First-principles data

Q: What does r2SCAN meta-GGA give for the asymmetric 22° grain boundary (-1 0 -5)/(1 0 2) in C54 TiSi2 (with a the shortest axis and c the longest) (remark: not checked against measurements)?
A: The γGB is 1.47 J m-2.

Task: estimate the r2SCAN+rVV10 result for an isolated TiO₂(001) slab of 7 cation planes built from the α-PbO₂-like Pbcn phase (indexed on a 4.5 × 5.5 × 4.9 Å cell, bare) (remark: not checked against measurements; the k-mesh can miss a band edge).
Answer: electron affinity (EA) based on the bulk conduction band edge, averaged over the top and bottom surfaces 4.37 eV

Task: estimate the scalar-relativistic r2SCAN result for a two-atom system of uncharged B and Al in free space (lowest electronic state found, spin-unrestricted).
Answer: number of spin-up minus spin-down electrons with the atoms 0.7 Å apart 2, number of spin-up minus spin-down electrons with the atoms 0.8 Å apart 2, number of spin-up minus spin-down electrons with the atoms 0.9 Å apart 2, number of spin-up minus spin-down electrons with the atoms 1 Å apart 2, number of spin-up minus spin-down electrons with the atoms 1.1 Å apart 2 and number of spin-up minus spin-down electrons with the atoms 1.2 Å apart 2

Q: What does PBEsol ΔSCF on r2SCAN+rVV10 geometries give for an N atom (in C5H15N2Si; bonded to 2 C and Si, and to W of the surface) of reacted SiMe2(NMe2)2 (split into C5H15N2Si (on W) and CH3 (on W)) on clean (110) surface of tungsten (coverage 0.88 per nm²) (remark: not checked against measurements; other products may be lower)?
A: The N 1s core-level shift (CLS) referenced to N with 2 C and one Si as neighbors in the free SiMe2(NMe2)2 molecule, with the adsorbate-free substrate's work function added is 0.24 eV.

Q: What does HSE06 hybrid DFT give for a Sb–C defect pair (Sb(Si)–Cᵢ) in Si-I (charge +2, spin 1/2, about Cs symmetry, nucleus: C with 3 Si at 1.77 to 1.85 Å, part of the defect and with the most spin)?
A: The smallest-magnitude principal value of the ¹³C hyperfine tensor is 6.66 MHz, the A(¹³C) principal value (second largest in magnitude) is 6.98 MHz, the largest-magnitude principal component of the carbon-13 HFC tensor is 153 MHz and the core-polarization contribution to the ¹³C isotropic hyperfine coupling constant is -58.1 MHz.

Q: What does r2SCAN meta-GGA give for a Zn atom (bonded to 4 O; 3.75 Å from the defect) at an O vacancy holding one H (charge +1; as H on metal; the missing O was bonded to 2 Ga and 2 Zn; nearest metals Ga at 1.9 Å, Zn at 2.1 Å, Zn at 2.5 Å, Ga at 3.0 Å and Zn at 3.1 Å) in amorphous In-Ga-Zn oxide (In:Ga:Zn = 1:3:6) (remark: not checked against measurements; a learned potential made the glass; without the cell's charged background, about 0.2 eV higher per unit of positive charge; with the core hole its sign may differ)?
A: The Zn 1s XPS binding energy shift (initial-state approximation) referenced to the mean of all Zn sites in the defect-free film is -0.17 eV and the Zn 1s BE shift (initial state only, same atom, defective minus pristine) is -0.09 eV.

Q: What does r2SCAN meta-GGA give for a freestanding 1.24-nm-thick (100)-oriented thin film of Au in Fm3̄m (6 atomic layers)?
A: The relaxed d_1,2 (top layer = 1) is 2.030 angstrom, the relaxed d_2,3 (top layer = 1) is 2.064 angstrom and the relaxed d_3,4 (top layer = 1) is 2.076 angstrom.

Q: What does HSE06 on r2SCAN geometries give for an O atom (bonded to 4 In; 3.15 Å from the defect) at interstitial H (charge +1; as a hydroxyl; nearest metals In at 2.5 Å, Ga at 2.6 Å, In at 2.7 Å, In at 2.7 Å and In at 2.8 Å) in In-Ga-Zn oxide (amorphous, 3:1:1 metal atomic ratio) (remark: such values missed their lab check; a learned potential made the glass)?
A: The ¹⁷O NMR quadrupolar coupling parameter C_Q is 2.49 MHz.

Q: What does transition-state theory on r2SCAN+rVV10 give for the reaction SiH3CH3(g) → SiH3* + CH3* (dissociative adsorption) at the two atoms of one dimer (bare Ge and bare Ge) on otherwise H-terminated Si(001)-(2×1) (2.36 nm² cell) (remark: this method missed its lab check on barriers)?
A: The log10 of the rate constant in s⁻¹ from the adsorbed state at 800 °C is 5.3 and the log10 of the rate constant in s⁻¹ from the adsorbed state at 1000 °C is 6.4.

Q: What does ωB97M-V//r2SCAN+rVV10 give for the reaction Mn* + 2 Cl* + NH3(g) → Mn vacancy + MnCl2(NH3)(g) at a top Mn atom (originally bonded to 5 Cl) on MnCl₂ (101̄4) (1.58 nm² cell) (remark: not checked against measurements)?
A: The overall ΔE per removed atom is 1.99 eV.

Task: estimate the PBE0-D3(BJ) result for the gas-phase reaction GaEt3(thf) → GaEt3 + THF (thf: tetrahydrofuran).
Answer: d_reactant(Ga-O), leaving ligand 2.177 angstrom, total Wiberg-Mayer bond order to the dissociating ligand 0.30, relaxed force constant of the cleaved bond, before cleavage 50 N/m, QTAIM charge of the leaving ligand in the reactant 0.05 e and electronic dissociation energy to unrelaxed fragments 78 kJ/mol

Task: estimate the transition-state theory on optB88-vdW//r2SCAN+rVV10 (no better than guessing on published processes) result for the initial uptake of trimethylindium after the inhibitor (dimethylamino)trimethylsilane (100 Pa; a layer with a one-molecule gap in each cell wherever it stays) on clean Mo(110) compared with amorphous SiO₂ with an OH density of 4.1 nm⁻² (precursor at 10 Pa) (remark: r2SCAN+rVV10 missed its lab check on sticking probabilities; first steps on ideal surfaces, not a film's selectivity; one patch of a glass that a learned potential made; the slab has a lower form; this approach missed its lab check on selectivity; uptake on Mo(110) may be too high; uptake on SiO2 may be too high).
Answer: log10 of the ratio of the uptake rate on Mo(110) to that on SiO₂ at 150 °C 5.6 and log10 of the ratio of the uptake rate on Mo(110) to that on SiO₂ at 250 °C 5.7

Task: estimate the transition-state theory on ωB97M-V//r2SCAN+rVV10 result for the reaction OMe* + SiMe3(NMe2) → NMe2* + SiMe3(OMe) (SiMe3(NMe2) = (dimethylamino)trimethylsilane) on α-cristobalite SiO2(101) with 4.9 OCH3 per nm² (1.63 nm² cell, gas at 10 Pa) (remark: r2SCAN+rVV10 missed its lab check on sticking probabilities; a lower, reacted state exists).
Answer: Arrhenius Ea of the reaction from the adsorbed state at 250 °C 1.68 eV, log10 k_fwd (k_fwd in s⁻¹, adsorbed reactant) at 250 °C -7.4, log kb (base 10, backward reaction, s⁻¹) at 250 °C -7.2 and log10 γ (γ = reaction probability per collision) at 250 °C -20.8

Task: estimate the RPBE result for Ti-vacancy-assisted migration of Ti-site Re in α-Ti in P6₃/mmc (path: the lowest for long-range travel within one plane) (remark: a rival form or path lies close; the same calculation in PBEsol missed its lab check).
Answer: migration volume (positive if pressure raises the barrier) -0.7 Å^3, slope of migration energy vs. tensile biaxial strain in the (001) plane -3 meV/%, minimum strain derivative of the migration barrier over orientations, uniaxial stress along [100] (tensile strain positive) -30 meV/% and maximum strain derivative of the migration barrier over orientations, uniaxial stress along [100] (tensile strain positive) 56 meV/%

Task: estimate the r2SCAN + SOC + Boltzmann transport with a constant mean free path result for Zr4Al3 in P6/mmm (r2SCAN structure) (remark: the same calculation in r2SCAN missed its lab check; may not be converged).
Answer: 295 K ordinary Hall coeff. (low field, B along a, − for electrons, + for holes) 1.24 ×10⁻¹⁰ m³/C, low-field ordinary Hall coeff. (295 K, B ∥ c, n-type negative) 6.82 ×10⁻¹⁰ m³/C and directional mean of the ordinary Hall coefficient for ωcτ ≪ 1 at 295 K (RH < 0 for electrons) 3.10 ×10⁻¹⁰ m³/C

Q: What does DFT-LDA give for rutile TiO2 with 1 Ge for Ti in 8 formula units ((110) film clamped to the lattice of MoO2, space group Cm, the ideal rutile cell's axes a ≤ b) (remark: not checked against measurements; for one orientation of the dopants; the cell is polar, so this may be a frozen ferroelectric's response; undoped rutile TiO2 comes out much too soft; includes local shifts around the defects)?
A: The point-charge polarization with formal ionic charges is 1.5 μC/cm2.

Q: What does r2SCAN on HSE06 geometries give for W on the Si site (W(Si)) in 4H-SiC (4H polytype, charge 0, spin 1, on the quasi-cubic site of Si, about C3v symmetry, nucleus: Si with 4 C at 1.87 to 1.89 Å, 3.2 Å from the atom with the most spin, mean of 3 alike) (remark: the isotropic part lacks core polarization)?
A: The Si-29 contact hyperfine constant is -31.6 MHz and the axial component b of the ²⁹Si hyperfine tensor (A∥ = a + 2b) is -1.59 MHz.

Task: estimate the PBEsol on r2SCAN+rVV10 geometries result for an isolated slab with 3 metal-atom layers built from bulk P21/c ZrO₂ in the (111) orientation (bare) (remark: not checked against measurements).
Answer: surface energy per unit area (mean of both faces) 1.27 J m-2, energy measured from that of the bulk P21/c monoclinic structure 650.8 meV per cation and absolute vacuum-level difference between the two surfaces 0.00 eV

Q: What does r2SCAN ΔSCF give for an In atom (neighbours O at 2.03, 2.12 and 2.17 Å; H at 1.71 Å; nearest metal Zn at 3.03 Å; 1.71 Å from the defect) at an O vacancy holding two H (charge 0; as two H on metals; the missing O was bonded to 2 In and 1 Zn; nearest metals In at 2.1 Å, In at 2.5 Å, Zn at 2.5 Å, Zn at 2.6 Å and Zn at 3.7 Å) in amorphous InGaZnO4 of low density (4.75 g/cm³) (remark: not checked against measurements; a learned potential made the glass)?
A: The core-electron binding energy shift ΔCEBE of In 3d from the In mean in the defect-free film is 0.24 eV.

Q: What does r2SCAN + Landauer transport give for Ni substituting for Co at the Σ11 (113)[11̄0] symmetric tilt grain boundary in fluorite CoSi₂ (1.07 solute atoms per nm²) (remark: this method missed its lab check on pure metals' clean boundaries; the solute hardly binds there; the solute's site lies off the boundary plane; may not be converged)?
A: The solute-induced increase in specific grain boundary resistance is 0.080 fΩ m², the area-specific resistance is 2.07 fΩ m², the average electron reflection coefficient is 62.4 % and the Landauer conductance divided by cross-sectional area is 0.3018 ×10¹⁵ S/m².

Q: What does r2SCAN+rVV10 give for a C atom (bonded to 2 H, N and C) of intact adsorbed BuNH2 on bare Mo(110) (coverage 0.89 per nm²)?
A: The interatomic distance between bonded C and H atoms is 1.10 angstrom, the interatomic distance between bonded C and N atoms is 1.48 angstrom, the bonded C–C distance is 1.51 angstrom and the z coordinate relative to the highest non-hydrogen atom of the slab without adsorbate is 3.2 angstrom.

Q: What does optB88-vdW//rev-vdW-DF2 give for the reaction Sc(cyclo[CCHCHCHCH])* → Sc* + cyclo[CCHCHCHCH]* on Al/Sc-terminated Al3Sc(111) precovered with 13.8 Al per nm² (1.16 nm² cell) (remark: this method puts whole depositions too far uphill; the surface itself rearranges)?
A: The energy of reaction with all species adsorbed separately is 2.02 eV.

Task: estimate the transition-state theory on HSE06-D3(BJ)//r2SCAN+rVV10 result for the reaction OH* + AcOH → OAc* + H2O (AcOH = acetic acid) on amorphous Al2O3 with 7.2 OH per nm² (1.11 nm² cell, gas at 10 Pa) (remark: r2SCAN+rVV10 missed its lab check on sticking probabilities; includes a surface proton's move; one patch of a glass that a learned potential made; other bonds change too; the slab has a lower form; with estimated vibrations).
Answer: lg(r_net / s⁻¹) per site, competing pathways excluded, T = 150 °C 4.5, lg(r_net / s⁻¹) per site, competing pathways excluded, T = 250 °C 4.5, lg(r_net / s⁻¹) per site, competing pathways excluded, T = 350 °C 4.4 and lg(r_net / s⁻¹) per site, competing pathways excluded, T = 450 °C 4.3

Q: What does r2SCAN+rVV10 give for polar orthorhombic (space group No. 29) Hf₀.₅Zr₀.₅O₂ co-substituted with La (3.12% of cation sites) and Ga (3.12% of cation sites) plus compensating O-site vacancies (1.56% of O sites) (stress-free, one quasi-random Hf15Zr15LaGaO63 cell, single domain, axis 1 the long one and 3 along the polarization as counted from fluorite) (remark: not checked against measurements)?
A: The second-order elastic constant C11 is 363 GPa, the second-order elastic constant C22 is 355 GPa, the second-order elastic constant C33 is 349 GPa, the second-order elastic constant C23 is 111 GPa, the second-order elastic constant C13 is 103 GPa and the second-order elastic constant C12 is 138 GPa.

Task: estimate the r2SCAN+rVV10 result for hexafluoroacetylacetone (enol) adsorbed on amorphous Si3N4 with 4.3 NH2 and 4.3 NH per nm² (1.16 nm² cell) (remark: one patch of a glass that a learned potential made; the slab has a lower form).
Answer: minimum interatomic distance between O of the adsorbed molecule and H of the substrate surface 2.14 angstrom and net molecular charge in the adsorbed state (Bader partitioning) -0.13 e

Task: estimate the r2SCAN meta-GGA result for the indium phosphide InP in F4̄3m (in shear on (110) along [1-10], other stresses relaxed).
Answer: G (small strain) 22.3 GPa

Task: estimate the r2SCAN-D4//ωB97X-D3(BJ) result for gaseous ZrMeF (name: fluoro(methyl)zirconium) (remark: not checked against measurements; a ground state's spin is unsure).
Answer: vertical ionization energy 6.87 eV, IE_ad 6.65 eV, EA_v 0.68 eV and EA (adiabatic) 0.73 eV

Task: estimate the PBEsol + non-self-consistent spin-orbit coupling on rescaled r2SCAN geometries result for a freestanding 1.21-nm-thick (110)-oriented thin film of Rh in Fm3̄m (9 atomic layers, 300 K, current along [001]) (remark: not checked against measurements; functionals differ widely on its moments).
Answer: width-normalized ballistic conductance 22.1 G₀/nm, area-normalized ballistic conductance 1.42 ×10¹⁵ S/m², Sharvin conductance per unit area relative to the bulk value 0.606 and σ/σ_bulk (same constant τ) 0.322

Q: What does transition-state theory on rev-vdW-DF2//r2SCAN+rVV10 give for MoCl5 adsorbed on a full inhibitor layer of aniline (bound by aniline → C6H6N* + H*; 2.7 per nm²) on bare NiSi(010), in the setting Pnma, whose b is the shortest axis (1.13 nm² cell, gas at 10 Pa) (remark: not checked against measurements; the slab has a lower form; with estimated vibrations)?
A: The log10 of the equilibrium fractional coverage by the intact molecule at 400 °C, ignoring reactions is -0.1.

Task: estimate the HSE06 hybrid DFT result for a Cu substitutional (Cu(C)) in cubic diamond (C) (charge 0, spin 3/2, about Td symmetry, nucleus: C with 3 C at 1.50 Å and 1 Cu at 1.79 Å, 1.79 Å from the atom with the most spin, mean of 4 alike).
Answer: A_iso(¹³C) 23.8 MHz, ¹³C anisotropic hyperfine parameter b (A∥ = a + 2b) 15.6 MHz, Voronoi atomic spin population ρ 0.380 electrons, integrated s spin density inside the atomic PAW sphere 0.018 electrons and l = 1 component of the spin population in the atom's PAW sphere 0.249 electrons

Task: estimate the r2SCAN meta-GGA result for a Ga atom (bonded to 4 O; 3.02 Å from the defect) at interstitial H (charge -1; as H on metal; nearest metals Zn at 1.6 Å, Zn at 1.7 Å, Zn at 2.9 Å, Ga at 3.0 Å and Zn at 3.2 Å) in gallium zinc oxide (amorphous, 1 Ga per 2 Zn) (remark: not checked against measurements; a learned potential made the glass; usually not the lowest form at this charge; without the cell's charged background, about 0.2 eV higher per unit of positive charge; with the core hole its sign may differ).
Answer: Ga 1s XPS binding energy shift (initial-state approximation) referenced to the mean of all Ga sites in the defect-free film -0.06 eV and Ga 1s BE shift (initial state only, same atom, defective minus pristine) -0.02 eV

Task: estimate the CCSD(T)//ωB97X-D3(BJ) result for the dissociative attachment process e + WH₂Cl → H⁻ + WHCl in the gas phase (remark: not checked against measurements).
Answer: reaction threshold energy from thermochemistry at 0 K 2.21 eV